Simulation summary

With HSE06 ΔSCF on r2SCAN+rVV10 geometries, we obtain for a surface O atom (bonded to Si, and to Al of the adsorbate; 1.8 Å below the adsorbate-free surface's top heavy atom) beside reacted AlMe2(OiPr) (inserted into a surface Si-O bond) on dried a-SiO2 slab with a free OH coverage of 1.4 nm⁻² and strained Si exposed at the surface (adsorption density 0.69 nm⁻²) (remark: its lab check passed, but had no case like this; one small patch, and a learned potential made the glass; the surface is metastable, as it has a lower form; other products may be lower) an O 1s core ionization energy (relative to the vacuum level of the surface with no adsorbate, calibrated using one experimental peak) of 536.63 eV and an O 1s chemical shift referenced to the substrate's own O 1s line of -1.53 eV.